Computed values

When a (100)-oriented surface of A15 SnZr3 (space group Pm-3n) is calculated with RPBE (remark: on (100), with the saddle 1.66 eV below the gas), the RPBE energy barrier for dissociative chemisorption of CO2(g) is 0.00 eV.

We ran RPBE on a (010)-oriented surface of orthorhombic AsGeSe (space group P2221) (remark: on (010), C next to Se, O to Ge) and found that its RPBE energy barrier for dissociative chemisorption of CO2(g) is 2.926 eV, its RPBE energy of CO2 fragments coadsorbed on neighboring sites is 1.13 eV and its E_TS for CO2 dissociation in RPBE is 2.89 eV.